DFT results

La_Hf–V_O pair at the 180° (110) DW in polar o-phase HfO2 (Pca2_1) (with the tetragonal pattern reversed and the polar layers in register, charge +1, defect at (0, 0, 0) and (0.25, -0.25, 0.25) of the non-polar parent's cell, 3-fold O site, one defect per 73 Å² of wall) was studied in r2SCAN on r2SCAN+rVV10 geometries (remark: not checked against measurements; uncorrected for its images' field, which can attract the wall), where its energy difference between the two domains (absolute value) equals 0.001 eV.

a missing O atom at the (010) 180° domain wall of ferroelectric orthorhombic HfO2 (space group Pca2₁) (DW type: tetragonal pattern conserved with no polar-layer offset, charge: +2, defect position in nonpolar parent cell: (0.25, 0.75, 0.25), site: 3-fold O, DW area per defect: 106 Å²) was studied in r2SCAN on r2SCAN+rVV10 geometries (remark: not checked against measurements; uncorrected for its images' field, which can attract the wall), where its energy difference between the two domains (absolute value) equals 0.013 eV.

nitrogen substituted on the oxygen site at the 180° domain wall on (100) in ferroelectric Pca2_1 Hf0.5Zr0.5O2 (tetragonal pattern: kept, polar layers: in register, cation order: alternating planes along c, defect charge: -1, position in nonpolar parent cell: (0.25, 0.25, 0.25), O site coordination: 4, wall area per defect: 51 Å²) was studied in r2SCAN on r2SCAN+rVV10 geometries (remark: not checked against measurements; uncorrected for its images' field, which can attract the wall), where its energy difference between the two domains (absolute value) equals 0.015 eV.

La in place of Hf paired with a vacancy of O at the 180° domain wall on (100) in polar orthorhombic (Pca21) Hf0.5Zr0.5O2 (with the tetragonal pattern reversed and the polar layers in register, cations ordered in planes that alternate along c, charge +1, defect at (0, 0, 0) and (0.25, -0.25, -0.25) of the non-polar parent's cell, 3-fold O site, one defect per 51 Å² of wall) was studied in HSE06 on r2SCAN+rVV10 geometries (remark: not checked against measurements; the defect partly reverses its neighbours; the defect changes its form as the wall passes; uncorrected for its images' field, which can attract the wall), where its energy difference between the two domains (absolute value) equals 0.129 eV.